Computed values

Calculations on the etch step (*Si)GeHF2 + H2O(g) → *SiH + GeHF2(OH)(g) (H2O breaking the last Ge-Si back bond) on Si(111) with a full layer of H, one on each top Si atom (1.15 nm² cell) with r2SCAN+rVV10 yield a ΔZPE of activation from the adsorbed state of -0.15 eV, a difference in zero-point vibrational energy between the transition state and the separated reactants of -0.06 eV, a ZPE correction to E_ads before reaction of 0.08 eV and a zero-point energy correction to the reaction energy, from separated reactants to separated products of -0.01 eV.